Computed values

LDA predicts that a sheet of In2TaNbP4Cl4 (remark: doubtful: it includes the strain energy of another functional's geometry) has a formation energy of -0.5 eV per atom.
PET-OMat-S (machine-learned potential) gives Mg3Cd2Zn3Se8 [Cmm2] a volume of 26 Å³ per atom.
r2SCAN gives a 2D slab of WMoO₆ (both in-plane lattice constants changed by +1%) a hole mass (harmonic mean over directions) of 1.183 m_e, an energy relative to the unstrained cell of 1.913 meV/atom and a mean in-plane stress, positive in tension of 2.038 N/m.
PBEsol gives a 2D slab of SnTe (tin telluride) (remark: doubtful) a hole mass (harmonic mean over directions) of 0.045 m_e.